Simulation summary

SiC3 (P-4m2) by MEAM (force field) (remark: doubtful: the cell and its end members may not have kept one structure) => alloy formation energy referenced to the Fd-3m phases of carbon and silicon -33.68 meV atom⁻¹
HfNbO4 (P-4m2), Y at the Hf position, site fraction 1/4 by PBEsol => near-Fermi-level density of states (DOS, window half-width ≈ 0.4 eV) 0.393 states/eV per atom
Ag4WO4 (I4/mmm) by PBEsol (remark: doubtful: it includes the strain energy of another functional's geometry) => formation energy -0.67 eV per atom
CdZnO2 (010) surface (Pmc2_1), d_slab = 18.0 Å by PBEsol => E_vac − E_CBM 5.31 eV
3C-SiC, neutral Si vacancy, 54-site supercell, μ_Si at the Si-rich limit by BLYP+D3(BJ) (remark: doubtful: it includes the strain energy of another functional's geometry) => ΔE_f 7.33 eV
CdSnP2 (11-20) surface (R3m), d_slab = 8.3 Å by vdW-DF-C09 => E_vac − E_CBM 4.48 eV [expt.: CdSnP2 (chalcopyrite, I-42d): electron affinity = 4.41 eV]
HfSnSe4, nanosheet by PBE => WF 5.76 eV
TiSi2, (010) film, about 8 Å thick, with Ge for the outermost Si by LDA => calculated band-gap energy 0.00 eV